First-principles data

tetragonal Hf2V2Ru (I4/mmm, #139)
functional: r2SCAN
field gradient Vzz (Hf): 3.35 ×10²¹ V/m²
field gradient's asymmetry (Hf): 0.06
quadrupole coupling size (Hf): 273 MHz
highest NQR line (Hf): 58.5 MHz
field gradient Vzz (V): 2.18 ×10²¹ V/m²
field gradient's asymmetry (V): 0.47

tetragonal Bi2AmO4Br (P4/mmm, #123)
functional: r2SCAN
field gradient Vzz (Bi): -21.9 ×10²¹ V/m²
field gradient's asymmetry (Bi): 0.00
quadrupole coupling size (Bi): 223 MHz
highest NQR line (Bi): 37.2 MHz
field gradient Vzz (O): 6.76 ×10²¹ V/m²
field gradient's asymmetry (O): 0.86

orthorhombic HfRh8Sb2 (Immm, #71)
functional: r2SCAN
field gradient Vzz (Hf): -7.20 ×10²¹ V/m²
field gradient's asymmetry (Hf): 0.20
quadrupole coupling size (Hf): 587 MHz
highest NQR line (Hf): 125 MHz
field gradient Vzz (Sb): 4.30 ×10²¹ V/m²
field gradient's asymmetry (Sb): 0.09

triclinic C18H24CuN12O10V2 (P-1, #2)
functional: r2SCAN+rVV10
field gradient Vzz (Cu): -9.67 ×10²¹ V/m²
field gradient's asymmetry (Cu): 0.04
quadrupole coupling size (Cu): 51.4 MHz
highest NQR line (Cu): 25.7 MHz
field gradient Vzz (V): 5.08 ×10²¹ V/m²
field gradient's asymmetry (V): 0.92

monoclinic SrRhPdBi2 (P21/m, #11)
functional: r2SCAN+rVV10
field gradient Vzz (Pd): -1.54 ×10²¹ V/m²
field gradient's asymmetry (Pd): 0.81
quadrupole coupling size (Pd): 24.6 MHz
highest NQR line (Pd): 6.73 MHz

Ba5Bi2O2 (P4/mmm)
functional: r2SCAN+rVV10
field gradient Vzz (O): -1.05 ×10²¹ V/m²
field gradient's asymmetry (O): 0.00
quadrupole coupling size (O): 0.651 MHz
highest NQR line (O): 0.195 MHz

monoclinic Cd(NH3)2I2 (C2/m, #12)
functional: r2SCAN+rVV10
field gradient Vzz (Cd): -17.3 ×10²¹ V/m²
field gradient's asymmetry (Cd): 0.02
field gradient Vzz (N): -5.10 ×10²¹ V/m²
field gradient's asymmetry (N): 0.03
quadrupole coupling size (N): 2.52 MHz
highest NQR line (N): 1.91 MHz

K2TeI2Cl4 (I4/m)
functional: r2SCAN+rVV10
field gradient Vzz (I): 54.8 ×10²¹ V/m²
field gradient's asymmetry (I): 0.00
quadrupole coupling size (I): 911 MHz
highest NQR line (I): 273 MHz
field gradient Vzz (Cl): 16.6 ×10²¹ V/m²
field gradient's asymmetry (Cl): 0.08

orthorhombic TaNbNi (Ima2, #46)
functional: r2SCAN
field gradient Vzz (Ta): -11.9 ×10²¹ V/m²
field gradient's asymmetry (Ta): 0.59
quadrupole coupling size (Ta): 911 MHz
highest NQR line (Ta): 188 MHz
field gradient Vzz (Nb): -4.13 ×10²¹ V/m²
field gradient's asymmetry (Nb): 0.65

orthorhombic LiCoP3O9 (P212121, #19)
functional: r2SCAN+U
field gradient Vzz (Li): 0.104 ×10²¹ V/m²
field gradient's asymmetry (Li): 0.62
quadrupole coupling size (Li): 0.101 MHz
highest NQR line (Li): 0.053 MHz
field gradient Vzz (Co): 9.54 ×10²¹ V/m²
field gradient's asymmetry (Co): 0.11

CrV2Te4 (C2/m)
functional: r2SCAN
field gradient Vzz (Cr): -1.70 ×10²¹ V/m²
field gradient's asymmetry (Cr): 0.05
quadrupole coupling size (Cr): 6.16 MHz
highest NQR line (Cr): 3.08 MHz
field gradient Vzz (V): 1.45 ×10²¹ V/m²
field gradient's asymmetry (V): 0.10

orthorhombic CsVO2(SO4) (Pbcm, #57)
functional: r2SCAN
field gradient Vzz (Cs): -5.56 ×10²¹ V/m²
field gradient's asymmetry (Cs): 0.13
quadrupole coupling size (Cs): 0.462 MHz
highest NQR line (Cs): 0.099 MHz
field gradient Vzz (V): -6.48 ×10²¹ V/m²
field gradient's asymmetry (V): 0.95

hexagonal Nb4ZnC3 (P63/mmc, #194)
functional: r2SCAN
field gradient Vzz (Zn): -6.51 ×10²¹ V/m²
field gradient's asymmetry (Zn): 0.00
quadrupole coupling size (Zn): 19.2 MHz
highest NQR line (Zn): 5.77 MHz

rhombohedral La2Pt15Au2 (R-3m, #166)
functional: r2SCAN
field gradient Vzz (La): 9.17 ×10²¹ V/m²
field gradient's asymmetry (La): 0.00
quadrupole coupling size (La): 45.7 MHz
highest NQR line (La): 9.79 MHz

cubic YAg4In (F-43m, #216)
functional: r2SCAN
field gradient Vzz (Y): 0.00 ×10²¹ V/m²
field gradient Vzz (Ag): -9.74 ×10²¹ V/m²
field gradient's asymmetry (Ag): 0.00
field gradient Vzz (In): 0.00 ×10²¹ V/m²

tetragonal NaOsCl6 (P42/m, #84)
functional: r2SCAN+rVV10
field gradient Vzz (Na): 0.45 ×10²¹ V/m²
field gradient's asymmetry (Na): 0.01
quadrupole coupling size (Na): 1.14 MHz
highest NQR line (Na): 0.572 MHz

Cd3(BO3)2 (Pnnm)
functional: r2SCAN
field gradient Vzz (B): 2.82 ×10²¹ V/m²
field gradient's asymmetry (B): 0.04
quadrupole coupling size (B): 2.76 MHz
highest NQR line (B): 1.38 MHz

monoclinic CoF3 (C2/c, #15)
functional: r2SCAN+U
field gradient Vzz (Co): 20.2 ×10²¹ V/m²
field gradient's asymmetry (Co): 0.28
quadrupole coupling size (Co): 205 MHz
highest NQR line (Co): 43.6 MHz

monoclinic Cd2InBi5 (Cm, #8)
functional: r2SCAN+rVV10
field gradient Vzz (In): 2.08 ×10²¹ V/m²
field gradient's asymmetry (In): 0.39
quadrupole coupling size (In): 38.7 MHz
highest NQR line (In): 6.38 MHz

rhombohedral K3CrPu3S8 (R-3m, #166)
functional: r2SCAN+rVV10
field gradient Vzz (K): -2.19 ×10²¹ V/m²
field gradient's asymmetry (K): 0.07
quadrupole coupling size (K): 3.19 MHz
highest NQR line (K): 1.60 MHz
field gradient Vzz (Cr): -0.50 ×10²¹ V/m²
field gradient's asymmetry (Cr): 0.00

trigonal Ca2PtIn6 (P-3m1, #164)
functional: r2SCAN
field gradient Vzz (Ca): 1.18 ×10²¹ V/m²
field gradient's asymmetry (Ca): 0.00
quadrupole coupling size (Ca): 1.16 MHz
highest NQR line (Ca): 0.249 MHz
field gradient Vzz (In): -6.11 ×10²¹ V/m²
field gradient's asymmetry (In): 0.36

orthorhombic CuAgIn (Ima2, #46)
functional: r2SCAN
field gradient Vzz (Cu): -3.02 ×10²¹ V/m²
field gradient's asymmetry (Cu): 0.87
quadrupole coupling size (Cu): 16.1 MHz
highest NQR line (Cu): 8.99 MHz
field gradient Vzz (Ag): 4.90 ×10²¹ V/m²
field gradient's asymmetry (Ag): 0.99

tetragonal Mn3Pd12Ge (P4/mmm, #123)
functional: r2SCAN
field gradient Vzz (Ge): -0.67 ×10²¹ V/m²
field gradient's asymmetry (Ge): 0.00
quadrupole coupling size (Ge): 3.17 MHz
highest NQR line (Ge): 0.529 MHz

In3Te (Imm2)
functional: r2SCAN+rVV10
field gradient Vzz (Te): -8.40 ×10²¹ V/m²
field gradient's asymmetry (Te): 0.33